First-principles data

Formula; Symmetry; Case; Method; Remark; Result
Cd2Si2Sb3As; C2, #5; -; HSE06; -; "density 5.248 g/cm³; mean distance to the nearest neighbour 2.531 Å; lattice constant a 13.19 Å; lattice constant b 6.263 Å; lattice constant c 6.204 Å; β of the conventional cell 117.0 °"
Bi3Sb3S2Te7; P1, #1; -; HSE06+D3(BJ); -; "calculated widest gap near the Fermi level 0.760 eV; calculated gap between filled and empty levels 0.760 eV"
AgBa; Pnma, #62; (010) surface plane, film thickness 7.3 Å; PBEsol; -; density of states within about 0.2 eV of the Fermi level 0.742 states/eV per atom
TiZr2HfN4; C2/m, #12; -; PET-MAD-S 1.6 (machine-learned potential); -; lowest optical phonon at the zone centre (negative if imaginary) 131.3 cm⁻¹
BaP10; Cmc21, #36; Pb(P) (site 6 of 8), 1 in every 60 substituted; r²SCAN; -; "lattice constant a 6.526 Å; lattice constant b 12.93 Å; lattice constant c 12.10 Å; mean distance from the doped site to its 3 nearest neighbours 2.692 Å; change in volume per atom 1.037 %"
Y5S7; C2/m; neutral S interstitial, 36-atom cell, S-rich; PBEsol; -; defect formation energy -0.5 eV
CuC4N2H4Cl2; C2/m, #12; freestanding sheet, thickness 1 layer; BEEF-vdW; -; net moment 0.1 μB/atom
strontium mononitride; C2/m, #12; -; TM; -; density of states within about 0.2 eV of the Fermi level 0.501 states/eV per atom
CmO2; Fm-3m, #225; In(Cm), 1 in every 8 substituted; HSE06; -; "net spin moment of the cell 41 μB; largest spin moment on one atom 5.797 μB"
Nb2Mg2O7; P-1, #2; -; HSE06; -; "calculated widest gap near the Fermi level 5.124 eV; calculated gap between filled and empty levels 5.124 eV"
Sr2MgAu3Al4; P-4m2; neutral Au-on-Al antisite (site 2 of 3), 30-atom cell, from the pure elements; mBEEF; doubtful: it includes the strain energy of another functional's geometry; defect formation energy 0.5 eV
ZnBeGe2As4; I-4, #82; (100) surface plane, film thickness 8.3 Å; SOGGA; -; electron affinity 4.5 eV
RuLiO3; C2/m, #12; -; OFR2; doubtful: the cell isn't fully relaxed; energy of formation -1.4 eV/atom
HfVS2Te2; P2/m; As substituting for Te, 1 in 8; r²SCAN+D3(BJ); -; "lattice constant a 6.253 Å; lattice constant b 3.548 Å; lattice constant c 6.426 Å; mean distance from the doped site to its 3 nearest neighbours 2.581 Å; change in volume per atom -1.673 %"
ZnSr2NP; P21/m, #11; -; PBEsol; -; bulk modulus 60 GPa
In2AlBSb4; Cm; (010) surface, 8.6 Å film; HSE06; -; calculated smallest direct gap 1.140 eV